DFT results

compound; space group; case; method; remark; result
BaPtSi3; I4mm; -1.5% uniaxial strain along [001], other dimensions held; PBEsol; -; "mean nearest-neighbour distance 2.609 Å; minimum first-shell coordination distance d_min of Si 2.439 Å; maximum first-shell Si–neighbour separation r_max 2.580 Å"
CdPb₂S₃; #164; at the lattice parameters of Pb₂ZnS₃; LDA; doubtful: the gap is so narrow that the bands may be crossed or inverted; calculated E_g (direct) 0.479 eV